Computed values

crystal  case  functional  remark  outward kinetic energy left to the SiHCl once it has escaped (estimated after a recoil of 7.115 eV) [eV]  outward kinetic energy left to the SiHCl once it has escaped (estimated after a recoil of 7.479 eV) [eV]  outward kinetic energy left to the SiHCl once it has escaped (estimated after a recoil of 8.461 eV) [eV]
Si(100)-(2×1), with one H on each dimer atom, then modified (added HCl: 2.5 per nm²)  recoil ejection of SiHCl from the surface, kick along the outward normal to the group SiHCl as a whole, which has 2 Si-Si bonds to the surface and whose Si lies 3.12 Å below the highest atom, 1.18 nm² cell at 0 K  r²SCAN molecular dynamics  not checked against measurements  0.33  0.75  1.67